Calculated properties

Compound	Symmetry	Case	Functional	Remark	Result
RbKSc2As2O	I4mm	(100) surface, 8.7 Å film	r²SCAN	-	ionization energy 1.94 eV
La2Cd2PSbO2	P4mm	-	HSE	-	theoretical maximum bandgap in the neighbourhood of the Fermi energy 1.405 eV; theoretical energy separation between the highest filled and lowest empty states 1.405 eV
monoclinic Zn3CdS4	Pm, monoclinic	-	GGA-PBEsol	-	V/N 20.5 Å³ per atom
tetragonal Y2NiAl4Si2	I4/mmm, tetragonal	neutral antisite nickel on the silicon sublattice, 36-atom cell, from the pure elements	TM	doubtful: it includes the strain energy of another functional's geometry	formation energy 0.47 eV
monoclinic Fe4Pt3Pd2	C2/m, monoclinic	-	vdW-DF-C09	-	electronic density of states near the Fermi level (within about 0.2 eV) 0.813 states/eV per atom; spin polarization near the Fermi level -62.30 %; largest on-site spin moment 2.978 μB
orthorhombic BiAlO3	Pcca, orthorhombic	(001) face, 9.8 Å film	GW (G0W0 from r2SCAN)	-	theoretical Eg 3.64 eV
rhombohedral Co2Al5	R-3m, rhombohedral	(11-20) face, 4.1 Å film	GGA-PBEsol	-	electronic density of states near the Fermi level (within about 0.2 eV) 0.840 states/eV per atom; spin polarization near the Fermi level -35.00 %; largest on-site spin moment 1.322 μB
monoclinic Sn3Si5C3Ge5	Pm, monoclinic	phosphorus substituting for germanium (site 1 of 5), 1 in 10	r²SCAN	-	electronic density of states near the Fermi level (within about 0.4 eV) 0.130 states/eV per atom